DFT results

With ωB97X-D3(BJ), we obtain for the gas-phase silylation VOCl3 + SiH4 → VO(SiH3)Cl2 + HCl (remark: a species has a lower, rearranged form) a length of the new vanadium–silicon bond in the first reaction product of 2.45 angstrom, a Mayer bond index for the V-Si bond formed in the first product of 0.90 and a q_Hirshfeld(V) in product 1 of 0.38 e. Calculations on gaseous SnMe3Cl (name: chlorotrimethyltin) with ωB97X-D3(BJ) yield a ZPVE of 2.992 eV. With B2GP-PLYP-D3(BJ)//ωB97X-D3(BJ), we obtain for the gas-phase dissociation FeCpCl(CO)2 → FeCpCl(CO) + CO (remark: not checked against measurements; a ground state's spin is unsure) a ΔE_diss(0 K) of 1.50 eV. Calculations on the aqueous cleavage of the Si-O bond of Si(OH)2(O⁻)-OSiH3 (a cluster model of SiO2 in an alkali) by water (helped by H3PO4) (3 further explicit waters, etchant at 1 mol/L, associative path) with ωB97M-V/C-PCM//B3LYP-D4 (remark: this method missed its lab check) yield a Gibbs free energy barrier at 25 °C (largest rise from the reactants or any preceding minimum) of 60.0 kJ/mol and a log₁₀(k_TST/s⁻¹) per bond (25 °C, [etchant] = 1 M) of 2.3. With rev-vdW-DF2, we obtain for the reaction CH3C(O)O* → CH2C(O)O* + H* on Mo(321) (remark: not checked against measurements) a ΔE_rxn (species adsorbed separately) of -0.31 eV. With r2SCAN meta-GGA, we obtain for a Co_Pb center in macedonite (TiPbO3) a dNN(Co–O) at q = +1 of 1.82 angstrom and a Co dopant offset from the lattice site at q = +1 of 1.32 angstrom. With r2SCAN+rVV10, we obtain for a shorted capacitor of polar (Pca21) Hf0.5Zr0.5O2 (001) between Ti-ended TiN(111) electrodes (8 cation planes thick, ordered alloy, rock-salt TiN strained to fit the film, abrupt single-domain model, polarization counted from cubic fluorite, polarized from bottom to top, with one O vacancy between cation planes 4 and 5 from the bottom, on a site that is fourfold in the bulk, one per 79 Å², neutral cell, planes counted from the interface that the polarization points away from) (remark: not checked against measurements; the film became distorted at an interface) a mean QTAIM charge of the cations in cation plane 7 of 2.54 e and a mean QTAIM charge of the cations in cation plane 8 of 1.96 e. With RPBE//rev-vdW-DF2, we obtain for the reaction Ni(CH2CHCH2)(Cp)* → Ni(CH2CHCH2)* + (Cp)* on Ni/Si-terminated NiSi(111) precovered with 2.6 Si per nm² (1.16 nm² cell) (remark: DFT didn't follow the whole path) an activation energy (Ea) relative to the adsorbed reactant state of 0.98 eV and an ETS relative to the gas-phase reactant of 0.53 eV. Calculations on monoclinic (P21/c) HfO2 with Lu on 6.25% of the cation sites and Nb on 6.25% of the cation sites (stress-free, one quasi-random Hf28Lu2Nb2O64 cell) with r2SCAN+rVV10 (remark: not checked against measurements) yield a mean optical dielectric constant of 4.68. Calculations on an isolated neutral Na–V atom pair (lowest electronic state found, relative to the separate atoms) with scalar-relativistic CCSD(T) (remark: not checked against measurements; less sure, as one determinant describes the pair poorly) yield an E_int at R = 1.8 Å of 2.337 eV, an E_int at R = 2 Å of 0.939 eV, an E_int at R = 2.2 Å of 0.114 eV, an E_int at R = 2.4 Å of -0.335 eV and an E_int at R = 2.6 Å of -0.551 eV. Calculations on BaAlGeF in P4/nmm (r2SCAN structure) with PBEsol + Boltzmann transport with a constant mean free path (remark: not checked against measurements) yield a transverse orbital magnetoresistance Δρ/ρ at Bλ = 100 T nm (averaged over three axes) of 6.3 %, a transverse orbital magnetoresistance Δρ/ρ at Bλ = 1000 T nm (averaged over three axes) of 180 %, a relative resistivity change from orbital motion in a longitudinal magnetic field, averaged over three axes at Bℓ = 100 T nm of 4.7 % and a relative resistivity change from orbital motion in a longitudinal magnetic field, averaged over three axes at Bℓ = 1000 T nm of 39 %. Calculations on CHC* on mixed Ru/Si-terminated RuSi(110) (CsCl structure) with rev-vdW-DF2 yield a nearest-neighbour C_ads–Si_surf distance of 1.80 angstrom, a nearest-neighbour C_ads–Ru_surf distance of 2.20 angstrom, a C–C bond length in the adsorbate of 1.32 angstrom and an adsorbate C–H bond length of 1.09 angstrom. With HSE06 on r2SCAN geometries, we obtain for an O atom (bonded to 2 In and 2 Zn at 1.96 to 2.52 Å) in a-InZnO (In:Zn = 2:1) (defect-free, quenched sample 2) (remark: such values missed their lab check; a learned potential made the glass) a ¹⁷O quadrupolar coupling constant C_Q of 2.82 MHz. Calculations on one Cl atom replacing one O atom in amorphous In-Ga-Zn oxide (In:Ga:Zn atomic ratio 1:1:4) (at an O site originally bonded to Ga at 1.85 Å, Ga at 1.85 Å, Zn at 1.92 Å) with r2SCAN meta-GGA (remark: a learned potential made the glass; not checked against measurements; one site in one model; includes a lasting rearrangement of the glass) yield an Ec − ε(+1/−1) of -0.88 eV. With HSE06-D3(BJ)//r2SCAN+rVV10 with a ωB97M-V cluster correction, we obtain for the reaction Si3H8(g) → Si2H5* + SiH3* (dissociative adsorption) at the two atoms of one dimer (bare Ge and bare Ge) on otherwise Cl-covered Ge(001)-2×1 (2.56 nm² cell) (remark: not checked against measurements) an adsorption energy before reaction (negative if bound) of -0.99 eV. Calculations on the O_i-Cl_C complex in 4H-SiC (4H polytype, charge 0, spin 1/2, on the quasi-cubic site of C, about Cs symmetry, nucleus: Si with 3 C at 1.85 Å, 1 Cl at 2.21 Å and 2 Si at 2.59 Å, with the most spin) with HSE06 hybrid DFT yield a ∫(ρ↑ − ρ↓) dV over the atom's Voronoi cell of 0.337 electrons, a net s-electron spin within the atom's projector augmented-wave sphere of 0.021 electrons, a site-projected net spin of p character (PAW sphere) of 0.133 electrons and a d-orbital spin population in the atom's PAW sphere of 0.018 electrons.